Simulation summary

PBEsol predicts that HgZn₃S₄ (space group P3m1) (biaxial ε_∥ = -1.5%, (0001) plane) has a computed lowest direct band-gap energy E_dir of 0.617 eV.